Computed values

AM05 run on ScInGa2O6 (scandium indium gallium oxide) [R3, no. 146], P = 3 GPa finished: calculated minimum vertical band gap = 3.109 eV
DFT-r2SCAN run on Sc2H3P3O9 [P6_3/m, no. 176], -0.75% (0001) biaxial strain finished: calculated minimum vertical band gap = 5.342 eV
HSEsol run on Cd6SSe5 [P3m1, no. 156] finished: calculated minimum vertical band gap = 1.517 eV
vdW-DF-cx run on Rb5NaSe3 [P-62m] finished: calculated minimum vertical band gap = 1.107 eV
DFT-HSE06 run on InGaAl2N4 (indium gallium aluminum nitride) [P-42m, no. 111] finished: calculated minimum vertical band gap = 2.968 eV
DFT-HSE06 run on YScAl2O6 [P-3m1] finished: calculated minimum vertical band gap = 5.792 eV
HSE06+D3(BJ) run on cuprite (Cu2O), uniaxially strained by -3% along [111] finished: calculated minimum vertical band gap = 2.077 eV [measured: unstrained Cu2O (Pn-3m): band gap 2.0 eV (0 K)]
B3LYP run on ordered Na0.5Li0.5C [Imm2, no. 44] finished: calculated minimum vertical band gap = 5.353 eV